Simulation summary

N12 run on Cs2Rb4Au6SbAs3 (Pm) finished: mixing energy relative to CsRb2Au3Sb2 and CsRb2Au3As2 in the R-3m structure = 2.407 meV/atom
HSEsol run on Sr3Pt4Zn4 (I-42m), Vac_Sr⁰ center, simulation box of 33 atoms finished: average DOS within approximately ±0.4 eV of the Fermi level = 0.301 states/eV per atom
PBEsol run on HfPt6Cu (P4/mmm), Vac_Hf⁰ center, simulation box of 32 atoms finished: average DOS within approximately ±0.4 eV of the Fermi level = 0.857 states/eV per atom
LDA run on GeS2 (Fdd2), Co substituting for Ge (site 1 of 2), 1 in 12 finished: calculated largest spacing between adjacent energy levels near the Fermi level = 0.736 eV, calculated HOMO-LUMO gap = 0.036 eV [observed: undoped GeS2 (amorphous): optical gap 3.15 eV]
PBEsol run on CaScCu2Ge2 (P-3m1) finished: elastic stiffness coefficient c33 = 99.46 GPa, elastic stiffness coefficient c44 = 41.05 GPa, isotropic Poisson ratio (VRH) = 0.230
MS-B86bl run on Cs2BaCd2S4 (C2/m) (remark: doubtful: it includes the strain energy of another functional's geometry) finished: formation enthalpy = -1.17 eV atom⁻¹
rev-vdW-DF2 run on antiperovskite Sr3SnO, Si_Sn center, 1/7 substitution (remark: doubtful: it includes the strain energy of another functional's geometry) finished: ΔE_sub = 1.13 eV
r²SCAN+rVV10 run on HgGaTeI (P3m1), 2D sheet, 3-layer slab (remark: doubtful) finished: E_vac − E_CBM = 3.74 eV
HSE06 run on Cs2PdAuO4 (Amm2) finished: calculated energy band gap = 0.00 eV
BLYP run on LiCuZnHfS4 (P222) finished: mixing energy relative to Cu2ZnHfS4 and Li2ZnHfS4 in the P-42m structure = 1.730 meV/atom
PBEsol run on ordered Ga0.75Al0.25P0.5As0.5 (Cmm2), Ga_As⁰ center, simulation box of 32 atoms (remark: doubtful: the moment doesn't fit the electron count, so bands are partly filled on this k-mesh) finished: total spin moment per cell = 0.876 Bohr magnetons, max. atomic spin moment m_s = 0.123 Bohr magnetons
HISS run on BeZn2SeTe2 (P3m1), (11-20) facet, t_film = 4.1 Å finished: VBM depth below vacuum = 6.51 eV
HSE06 run on ordered ZnSe0.5Te0.5 (P3m1), Vac_Te⁰ center (site 3 of 4), 48-site supercell, all Δμ = 0 relative to the elemental phases (remark: doubtful: it includes the strain energy of another functional's geometry) finished: formation energy E_f = 3.21 eV
r²SCAN-L run on cotunnite hafnium oxide, Te_Hf center, 1/8 substitution finished: calculated largest spacing between adjacent energy levels near the Fermi level = 3.208 eV, calculated HOMO-LUMO gap = 3.208 eV [observed: undoped HfO2 (monoclinic, P21/c): band gap 5.7 eV]
vdW-DF-C09 run on keatite (silica), Vac_Si⁰ center (site 2 of 2), simulation box of 36 atoms finished: total spin moment per cell = 4 Bohr magnetons, max. atomic spin moment m_s = 0.852 Bohr magnetons
SOGGA run on Pd8Cu2In (C2/m), (100) facet, t_film = 6.6 Å (remark: doubtful: it includes the strain energy of another functional's geometry) finished: surface energy per unit area = 2.01 J/m^2
PBEsol run on MgRh2Ni (I-4m2) finished: formation enthalpy = -0.13 eV atom⁻¹
PBEsol run on ordered Cd0.25Hg0.75Se (P-43m) finished: cell volume per atom = 28.8 Å³ per atom
HSE06 run on WPt2 (Immm), In_Pt center, 10% In doping finished: average DOS within approximately ±0.4 eV of the Fermi level = 0.399 states/eV per atom
r²SCAN+rVV10 run on NiAgIn4 (P4/mmm), Vac_Ag⁰ center, 24-site supercell, all Δμ = 0 relative to the elemental phases finished: formation energy E_f = 0.56 eV
r2SCAN run on Hf4TaC5 (R-3m) finished: average DOS within approximately ±0.4 eV of the Fermi level = 0.177 states/eV per atom
HSE06 run on Ir2Si (Pnma), Zn_Si center, 1/8 substitution finished: average DOS within approximately ±0.4 eV of the Fermi level = 0.292 states/eV per atom
HISS run on ScNiAl2, (001)-oriented slab, approx. thickness 13 Å, Sn instead of the outermost Al (remark: doubtful: the average over energy may be far from the value at the Fermi level itself, and can even change the other way) finished: average DOS within approximately ±0.2 eV of the Fermi level = 0.529 states/eV per atom
LDA run on MoVTe4 (Cm), 2D sheet, 3-layer slab (remark: doubtful) finished: work function = 4.99 eV